DFT results

Within DFT (LDA), the neutral Fe<sub>Co</sub> defect in Hf<sub>2</sub>FeIr<sub>2</sub>CoGa<sub>2</sub> [P-4m2] (32-atom simulation cell) (remark: doubtful) is found to have a DOS within ~0.4 eV of E<sub>F</sub> of 0.472 states/eV per atom, a spin polarisation of the electronic states near the Fermi level of 2.87 %, a total spin magnetic moment of the cell of 2.414 μ_B and a max. atomic spin moment m<sub>s</sub> of 0.850 μ_B.
The neutral N<sub>i</sub> defect in Sc<sub>2</sub>Cu<sub>2</sub>Bi [P4/mbm] (30-atom simulation cell) was studied in SG4, where its DOS within ~0.4 eV of E<sub>F</sub> equals 0.532 states/eV per atom.
Within DFT-HSE06, the neutral Vac<sub>Sc</sub> defect (site 1 of 7) in ordered Sc<sub>7</sub>Hf<sub>0.5</sub>Ti<sub>0.5</sub> [Amm2] (32-atom simulation cell) is found to have a DOS within ~0.4 eV of E<sub>F</sub> of 1.162 states/eV per atom.
Within r2SCAN+SOC, As substituting for N (site 3 of 4) in Ga3Al3N4P2 [P3m1] (1 in 12) is found to have a DOS within ~0.4 eV of E<sub>F</sub> of 0.028 states/eV per atom.
Within DFT-PBEsol, Zr<sub>3</sub>IrRhNiAl<sub>3</sub> [P3] is found to have a DOS within ~0.4 eV of E<sub>F</sub> of 0.525 states/eV per atom.
Au5In [P4/mmm] was studied in DFT-HSE06, where its DOS within ~0.4 eV of E<sub>F</sub> equals 0.277 states/eV per atom.
Within HSE06+D3(BJ), a neutral Ta-on-Hf antisite in HfTaSSe3 [P3m1] (24-atom cell) is found to have a DOS within ~0.4 eV of E<sub>F</sub> of 0.359 states/eV per atom.
ScRhNi<sub>2</sub>B [P4/mmm] was studied in vdW-DF3-opt1, where its DOS within ~0.4 eV of E<sub>F</sub> equals 0.624 states/eV per atom.
A neutral Sc vacancy in Sc2TiZnN [P4/mmm] (30-atom cell) was studied in r2SCAN+rVV10, where its DOS within ~0.4 eV of E<sub>F</sub> equals 0.628 states/eV per atom.
Within DFT-PBEsol, the Y<sub>Pt</sub> defect in Pt<sub>2</sub>Al<sub>3</sub> [P-3m1] (1 in every 12 substituted) is found to have a DOS within ~0.4 eV of E<sub>F</sub> of 0.221 states/eV per atom.
The As<sub>V</sub> defect in A15 V<sub>3</sub>Pd [Pm-3n] (1 in every 24 substituted) was studied in DFT-PBEsol, where its DOS within ~0.4 eV of E<sub>F</sub> equals 1.242 states/eV per atom.
Within DFT-PBEsol, the Cu<sub>Co</sub> defect in CrCoPt<sub>2</sub> [P4/mmm] (1 in every 8 substituted) (remark: doubtful) is found to have a DOS within ~0.4 eV of E<sub>F</sub> of 1.011 states/eV per atom, a spin polarisation of the electronic states near the Fermi level of 78.58 %, a total spin magnetic moment of the cell of 10.89 μ_B and a max. atomic spin moment m<sub>s</sub> of 2.652 μ_B.
Within DFT-PBEsol, ThOs<sub>2</sub> [Fd-3m] is found to have a DOS within ~0.4 eV of E<sub>F</sub> of 0.945 states/eV per atom.
Ti<sub>8</sub>CoRhAl<sub>6</sub> [P1] was studied in DFT-PBEsol, where its DOS within ~0.4 eV of E<sub>F</sub> equals 0.903 states/eV per atom and its enthalpy of mixing ΔH<sub>mix</sub> from the Cm end members Ti<sub>4</sub>CoAl<sub>3</sub> and Ti<sub>4</sub>RhAl<sub>3</sub> equals 1.842 meV/atom.
The Br<sub>O</sub> defect (site 1 of 4) in LiYbW<sub>2</sub>O<sub>8</sub> [P2/c] (1 in every 32 substituted) was studied in EV93, where its DOS within ~0.4 eV of E<sub>F</sub> equals 0.347 states/eV per atom.
Within HSE12, Sc substituting for Hf in HfGe2 [P3212] (1 in 9) is found to have a DOS within ~0.4 eV of E<sub>F</sub> of 0.294 states/eV per atom.
Within DFT-HSE06, the neutral As<sub>i</sub> defect in La<sub>2</sub>Ir<sub>4</sub>GeAs<sub>3</sub> [P-4m2] (30-atom simulation cell) is found to have a DOS within ~0.4 eV of E<sub>F</sub> of 0.363 states/eV per atom.
ordered Hf<sub>0.5</sub>Zr<sub>0.5</sub>V<sub>2</sub> [F-43m] was studied in DFT-r2SCAN, where its DOS within ~0.4 eV of E<sub>F</sub> equals 1.962 states/eV per atom.
A neutral Zn vacancy (site 3 of 3) in La2CuZn4Al3 [P-4m2] (30-atom cell) was studied in DFT-PBEsol, where its DOS within ~0.4 eV of E<sub>F</sub> equals 0.558 states/eV per atom.
Within optB86b-vdW, Pt<sub>3</sub>Pd<sub>3</sub>GeSi<sub>2</sub> [P3] is found to have a DOS within ~0.4 eV of E<sub>F</sub> of 0.222 states/eV per atom.
The Pb<sub>Mg</sub> defect in hcp Mg [P6<sub>3</sub>/mmc] (1 in every 36 substituted) was studied in DFT-r2SCAN, where its DOS within ~0.4 eV of E<sub>F</sub> equals 0.344 states/eV per atom.
The neutral Vac<sub>Ge</sub> defect in Ca<sub>3</sub>AuSn<sub>3</sub>Ge<sub>2</sub> [P31m] (27-atom simulation cell) was studied in DFT-PBEsol, where its DOS within ~0.4 eV of E<sub>F</sub> equals 0.408 states/eV per atom.
Within DFT (LDA), Sr5Pb3F [Fmmm] is found to have a DOS within ~0.4 eV of E<sub>F</sub> of 0.589 states/eV per atom.
Within optB88-vdW, the neutral Ti<sub>Sb</sub> defect (next to 6 Ti) in ZrTi<sub>3</sub>Sb<sub>2</sub>P<sub>2</sub> [P3m1] (32-atom simulation cell) is found to have a DOS within ~0.4 eV of E<sub>F</sub> of 0.623 states/eV per atom.